{"compound": "Sn6SiO8", "space_group": "F-43m", "system": "Ge_Sn, Ge doping level: 16.7%", "method": "HISS", "calculated widest gap near the Fermi level [eV]": 2.636, "calculated gap between filled and empty levels [eV]": 2.636}
{"compound": "YAu5", "space_group": "F-43m", "method": "DFT (LDA)", "density of states within about 0.4 eV of the Fermi level [states/eV per atom]": 0.493}
{"compound": "δ-Pd2Al3", "system": "Ni_Al (11-fold site), substitution level 1/27", "method": "DFT-HSE06", "density of states within about 0.4 eV of the Fermi level [states/eV per atom]": 0.226}
{"compound": "Mn5Co6Si", "space_group": "Immm", "system": "Si_Mn^{0} (site 1 of 3), calculated in a cell of 24 atoms", "method": "DFT-PBEsol", "density of states within about 0.4 eV of the Fermi level [states/eV per atom]": 0.579, "spin polarisation near the Fermi level [%]": 71.22, "net spin moment of the cell [μB]": 38.81, "largest spin moment on one atom [μB]": 2.930}
{"compound": "MgHg2ZnS4(11-20) surface", "space_group": "R3m", "system": "film thickness 8.0 Å", "method": "DFT-HSE06", "ionization potential [eV]": 6.55}
{"compound": "Co6Fe3AlIn2", "space_group": "Immm", "method": "DFT-r2SCAN", "density of states within about 0.4 eV of the Fermi level [states/eV per atom]": 0.558, "spin polarisation near the Fermi level [%]": -37.87, "shear modulus (Hill average) [GPa]": 86.14, "Young's modulus (Hill average) [GPa]": 221.1, "largest spin moment on one atom [μB]": 3.047, "energy of mixing from Co2FeAl and Co2FeIn in the Fm-3m structure [meV/atom]": 9.045}
{"compound": "CaLaCo4Ge4(101) surface", "space_group": "P4/mmm", "system": "film thickness 11.1 Å", "method": "DFT-r2SCAN", "work function [eV]": 4.40}
{"compound": "SnGeSeTe", "space_group": "R3m", "method": "DFT-PBEsol", "formation energy [eV per atom]": -0.26}
{"compound": "Hf2TiSiC4", "space_group": "P3m1", "system": "Sc_Ti, substitution level 1/4", "method": "DFT-r2SCAN", "lattice constant a [Å]": 3.412, "lattice constant c [Å]": 11.11, "mean distance from the doped site to its 4 nearest neighbours [Å]": 2.182, "change in volume per atom [%]": 1.366}
{"compound": "Cd2Hg2STe3(010) surface", "space_group": "Cm", "system": "film thickness 6.7 Å", "method": "DFT-r2SCAN", "electron affinity [eV]": 4.13}
{"compound": "alpha2-trititanium aluminide(10-10) surface", "system": "film thickness 14.8 Å", "method": "rVV10", "work function [eV]": 3.71}
{"compound": "Ta2TiCr3P3", "space_group": "Amm2", "method": "DFT-r2SCAN", "volume [Å³ per atom]": 13.0}
{"compound": "PtCu6", "space_group": "I4/mmm", "system": "V_Cu^{0} (site 3 of 3), calculated in a cell of 35 atoms", "method": "DFT-PBEsol", "density of states within about 0.4 eV of the Fermi level [states/eV per atom]": 0.406}
{"compound": "AlGa2PAs2", "space_group": "C2/m", "method": "SevenNet-l3i5 (machine-learned potential)", "volume [Å³ per atom]": 18.4}
{"compound": "TiPtGa(11-20) surface", "space_group": "P63/mmc", "system": "film thickness 4.4 Å", "method": "DFT (LDA)", "work function [eV]": 4.98}
{"compound": "V5W2Cr(100) surface", "space_group": "I4/mmm", "system": "film thickness 6.3 Å", "method": "HISS", "remark": "doubtful: it includes the strain energy of another functional's geometry", "surface energy [J/m²]": 3.33}
{"compound": "MgNi2Ga", "system": "(110) slab, around 8 angstroms thick, outermost gallium swapped out for tin", "method": "DFT-HSE06", "work function [eV]": 4.11}
{"compound": "NiCu2Al3", "space_group": "P4/mmm", "method": "DFT-PBEsol", "density of states within about 0.2 eV of the Fermi level [states/eV per atom]": 0.227}
{"compound": "La2Ni2O5", "space_group": "C2/c", "system": "Au_Ni (6-fold site), substitution level 1/8", "method": "DFT-PBEsol", "remark": "doubtful: the moment doesn't fit the electron count, so bands are partly filled on this k-mesh", "density of states within about 0.4 eV of the Fermi level [states/eV per atom]": 0.256, "spin polarisation near the Fermi level [%]": -27.32, "net spin moment of the cell [μB]": 4.727, "largest spin moment on one atom [μB]": 1.169}
{"compound": "LaMnAl3", "space_group": "R-3m", "system": "Co substituting for Mn, 1 in 7", "method": "DFT-HSE06", "substitution energy [eV]": -1.76}
{"compound": "rhombohedral bismuth ferrite", "space_group": "R3c", "system": "Te_Fe, substitution level 1/8", "method": "PBEsol+DMFT", "largest lasting moment of a d shell in the paramagnet [μB]": 4.731, "largest instantaneous moment of a d shell [μB]": 4.756}
{"compound": "MnCo5Zn2(100) surface", "space_group": "I4/mmm", "system": "film thickness 6.0 Å", "method": "DFT-r2SCAN", "work function [eV]": 4.83}
{"compound": "Ta2Pt9In", "space_group": "P4/mmm", "system": "V_Pt^{0} (site 2 of 4), calculated in a cell of 24 atoms", "method": "DFT-r2SCAN", "density of states within about 0.4 eV of the Fermi level [states/eV per atom]": 0.530}
{"compound": "Cd4SSe3", "space_group": "Pmm2", "system": "neutral S-on-Se antisite (site 2 of 2), 32-atom cell", "method": "DFT-r2SCAN", "calculated widest gap near the Fermi level [eV]": 1.130, "calculated gap between filled and empty levels [eV]": 1.130}